First-principles data

boron nitride (BN) (Fmm2, no. 42), two-dimensional crystal, 5 layers thick by rev-vdW-DF2 => cleaving energy 0.37 J/m²
SnCu2Ag (P-6m2, no. 187), (11-20) slab, 6.1 Å slab by rev-vdW-DF2 (remark: doubtful: it includes the strain energy of another functional's geometry) => surface energy σ 0.96 J/m²
monoclinic hafnium dioxide, (010) slab, 10.3 Å slab by PBEsol (remark: doubtful: the cell's symmetry or starting geometry may have kept it from a lower structure) => surface energy σ 2.71 J/m²
Cd2SnS3 (P21/m) by PET-MAD-S 1.6 (machine-learned potential) => VRH shear modulus G 29.09 GPa, VRH Young's modulus 76.20 GPa, highest Γ-point phonon frequency of the simulation cell 256.8 1/cm, Poisson's ratio (Voigt–Reuss–Hill average) 0.310, polycrystalline longitudinal elastic wave velocity vl 4.329 km/s, transverse wave speed cT in a polycrystalline solid 2.272 km/s